DFT results

| compound | system | theory | remark | standard deviation σ of the entire In, Ga and H hyperfine pattern in ESR [mT] | root-mean-square width of the entire electron spin resonance spectrum arising from indium, gallium and hydrogen hyperfine interactions (neglecting the nucleus that broadens it most) [mT] | fractional spin participation ratio in a supercell of approximately 170 atoms |
|---|---|---|---|---|---|---|
| non-crystalline In–Ga–Zn oxide with [In]:[Ga]:[Zn] = 1:2:1 | interstitial H (charge 0; as H on metal; nearest metals Zn at 1.7 Å, Zn at 2.6 Å, Ga at 2.9 Å, Ga at 3.2 Å and Zn at 3.3 Å) | HSE06 on r2SCAN geometries | not checked against measurements; a learned potential made the glass; the structure isn't a minimum in HSE06; this form is never the stable one in HSE06 | 18.0 | 2.0 | 0.023 |
| low-density a-InGaZnO4 model with ρ = 5.24 g·cm⁻³ | O vacancy (charge +1; the missing O was bonded to 1 In, 1 Ga and 1 Zn; nearest metals Ga at 1.7 Å, In at 2.2 Å, Zn at 3.0 Å, Zn at 3.4 Å and Zn at 3.8 Å) | DFT (r2SCAN) | not checked against measurements; a learned potential made the glass; this form is never the stable one in HSE06 | 86.6 | 51.5 | 0.037 |